Q: What does HSE06 give for the (10-10) trigonal RhNaRb2Cl6 surface in P-3m1 (18.0 Å film)?
A: The E_vac − E_CBM is 2.90 eV.

Task: estimate the PBEsol result for the (010) surface of Pb3CdSeTe3 in Cm (8.8 Å film).
Answer: E_vac − E_CBM 4.12 eV

Task: estimate the HSE06 result for the (100) surface of MgHgS2 in Pna21 (14.2 Å film).
Answer: E_vac − E_CBM 4.09 eV

Task: estimate the optB86b-vdW result for the (100) orthorhombic Al4InP2As3 surface in Imm2 (8.0 Å film).
Answer: E_vac − E_CBM 4.30 eV

Task: estimate the mTASK result for a two-dimensional structure of monoclinic RhSbS3 in P21/m (2 layers).
Answer: E_vac − E_CBM 4.36 eV

Q: What does TASK give for the (100) tetragonal Na2FrSbS4 surface in I-42m (3.7 Å film)?
A: The E_vac − E_CBM is 2.44 eV.

Task: estimate the LDA result for the (010) orthorhombic GaZnNO surface in Pmc21 (16.7 Å film).
Answer: E_vac − E_CBM 5.04 eV

Task: estimate the r2SCAN+D3(BJ) result for a two-dimensional structure of rhombohedral MgTe in R-3m (1 layer).
Answer: E_vac − E_CBM 2.79 eV

Task: estimate the TM result for the (001) orthorhombic SnMgSr surface in Pnma (4.4 Å film).
Answer: E_vac − E_CBM 2.02 eV

Q: What does r2SCAN+D3(BJ) give for a sheet of UO2F2 in R-3m (3 layers)?
A: The E_vac − E_CBM is 6.40 eV.

Task: estimate the r2SCAN+rVV10 result for a two-dimensional structure of W2ZrO8.
Answer: E_vac − E_CBM 5.19 eV

Task: estimate the HISS result for a two-dimensional structure of WUO4F4.
Answer: E_vac − E_CBM 6.94 eV

Q: What does HSE06 give for the (100) orthorhombic AlGa2N2P surface in Imm2 (8.5 Å film)?
A: The E_vac − E_CBM is 3.42 eV.

Q: What does PBEsol give for the (010) monoclinic AuCsClF2 surface in C2/m (9.8 Å film)?
A: The E_vac − E_CBM is 5.07 eV.

Task: estimate the HISS result for the (11-20) rhombohedral KNCO surface in R3m (8.3 Å film).
Answer: E_vac − E_CBM 0.99 eV

Task: estimate the r2SCAN result for the (001) surface of MgCuP in P4/nmm (12.2 Å film).
Answer: E_vac − E_CBM 2.36 eV

Q: What does vdW-DF-C09 give for the (010) orthorhombic KCNS surface (16.4 Å film)?
A: The E_vac − E_CBM is 1.67 eV.

Task: estimate the r2SCAN result for the (100) surface of Cs2CuAuI6 in I4/mmm (16.1 Å film).
Answer: E_vac − E_CBM 5.05 eV

Q: What does optB88-vdW give for the (110) orthorhombic SnHgCu2S4 surface in Pmn21 (10.1 Å film)?
A: The E_vac − E_CBM is 4.93 eV.

Q: What does r2SCAN+D3(BJ) give for the (100) monoclinic Ga2InP3 surface in C2/m (6.0 Å film)?
A: The E_vac − E_CBM is 3.99 eV.

Q: What does MGGAC give for the (100) surface of Cu2HgSiS4 in I-42m (5.4 Å film)?
A: The E_vac − E_CBM is 4.81 eV.

Task: estimate the r2SCAN+rVV10 result for the (010) surface of Pb2Sn2SeTe3 in C2/m (4.4 Å film).
Answer: E_vac − E_CBM 3.57 eV

Task: estimate the rev-vdW-DF2 result for a two-dimensional structure of trigonal InSiS3 in P-31m (2 layers).
Answer: E_vac − E_CBM 4.92 eV

Task: estimate the rVV10 result for a two-dimensional structure of monoclinic CoC4N2H8O4 in C2/m (2 layers).
Answer: E_vac − E_CBM 4.42 eV